Calculated properties

Within r2SCAN ΔSCF on r2SCAN+rVV10 geometries, a surface Si atom (bonded to 3 N, and to S of the adsorbate; 0.3 Å above the adsorbate-free surface's top heavy atom) beside intact adsorbed EtSH on clean (10-10) surface of β-Si3N4 (coverage 0.76 per nm²) (remark: its lab check passed, but had no case like this) is found to have a core-level Si 2p3/2 binding energy (from the vacuum level of the adsorbate-free surface, calibrated to one measured line) of 108.02 eV, a core-level Si 2p3/2 binding-energy shift (relative to the substrate's own line) of 0.63 eV, an initial-state part of the Si 2p3/2 shift (relative to the substrate's own line) of 0.64 eV and a final-state (screening) part of the Si 2p3/2 shift (relative to the substrate's own line) of -0.01 eV.